hexagonal La5NiGe3 [P63/mcm]; r²SCAN; plasma energy ħω_p: 1.89 eV; root-mean-square Fermi velocity: 2.25 ×10⁵ m/s; λ × ρ_0: 33.9 ×10⁻¹⁶ Ω m²; minimum plasma energy ħω_p: 1.55 eV; largest principal plasma frequency: 2.42 eV; best-axis ρλ: 21.2 ×10⁻¹⁶ Ω m²
tetragonal TbNi9In2 [P4/mbm]; r²SCAN; Tb 5d PDOS per atom integrated over occupied states: 2.4; occupied Tb 5d band centre relative to E_F: -2.83 eV; Ni 3d PDOS per atom integrated over occupied states: 8.8; occupied Ni 3d band centre relative to E_F: -2.11 eV; In 5s PDOS per atom integrated over occupied states: 1.2; occupied In 5s band centre relative to E_F: -6.80 eV